At the optB88-vdW//rev-vdW-DF2 level, Si2H6(ads) → SiH3SiH2(ads) + H(ads) on Rh(111) with 1.3 nm⁻² of preadsorbed hexafluoroacetylacetonate (1.57 nm² cell, hfac: hexafluoroacetylacetonate) (remark: the same calculation in rev-vdW-DF2 missed its lab check on clean surfaces' barriers; it may split as it lands; no saddle was found on the path; further bonds break past the saddle) shows a barrier along the proposed path, relative to the adsorbed reactant of 0.02 eV.